DFT results

crystal & case & functional & remark & ΔE$_{pass}$ vs. N$_2$ and H$_2$ molecules, Fermi level at the Ge midgap (exothermic < 0) [eV] & reaction energy for passivation by NH$_3$ with release of 1/2 H$_2$ (E$_F$ at Ge mid-gap, negative = exothermic) [eV] \\
\hline
Ge dangling bond (backed by three O) with added NH2 near the interface of GeO2 on Ge(001) & at a depth of 3.6 Å in amorphous GeO$_2$ from interface 2 & HISS & one site in one model; a nearby site is lower; a lower state of another sort isn't counted; the site was built around H, so may be tight; a lower structure may be missing; not checked against measurements & -2.40 & -1.17 \\